Simulation summary

## L12 Pt3Mg, (111) facet
DFT (r2SCAN) results
r2SCAN molecular adsorption energy of H2O: -0.72 eV

## Zn8FeGa3O9N3 (P1), (010) surface
DFT (r2SCAN) results
r2SCAN molecular adsorption energy of H2O: -1.00 eV

## Ta3Ga2B4 (Immm), (001) surface
DFT (r2SCAN) results
r2SCAN molecular adsorption energy of H2O: -0.51 eV

## GaReW3 (No. 129), (001) facet
DFT (r2SCAN) results
r2SCAN molecular adsorption energy of H2O: -0.41 eV

## Ga4GeBiAs2 (Pmm2), (010) surface
DFT (r2SCAN) results
r2SCAN molecular adsorption energy of H2O: -0.59 eV

## Ni7Ge3 (No. 65), (010) facet
DFT (r2SCAN) results
r2SCAN molecular adsorption energy of H2O: -0.50 eV

## Cu7Pt12Pd12Ir (No. 123), (111) facet
DFT (r2SCAN) results
r2SCAN molecular adsorption energy of H2O: -0.76 eV

## Al4ZnBePtIr5 (No. 44), (010) facet
DFT (r2SCAN) results
r2SCAN molecular adsorption energy of H2O: -0.50 eV

## TaNbBC (Cmcm), (010) surface
DFT (r2SCAN) results
r2SCAN molecular adsorption energy of H2O: -0.63 eV

## In14MnMgLiAs16 (No. 5), (011) facet
DFT (r2SCAN) results
r2SCAN molecular adsorption energy of H2O: -1.01 eV

## tau-Ni21B6Sb2, (111) facet
DFT (r2SCAN) results
r2SCAN molecular adsorption energy of H2O: -0.60 eV

## CrIr3 (Pm-3m), (111) surface
DFT (r2SCAN) results
r2SCAN molecular adsorption energy of H2O: -0.72 eV

## Ni2Ge (No. 129), (001) facet
DFT (r2SCAN) results
r2SCAN molecular adsorption energy of H2O: -0.53 eV

## NiCo9Fe5Si5 (No. 44), (010) facet
DFT (r2SCAN) results
r2SCAN molecular adsorption energy of H2O: -0.54 eV

## AuRuCo (No. 156), (0001) facet
DFT (r2SCAN) results
r2SCAN molecular adsorption energy of H2O: -0.23 eV

## Ti24Au9N16 (No. 8), (001) facet
DFT (r2SCAN) results
r2SCAN molecular adsorption energy of H2O: -0.94 eV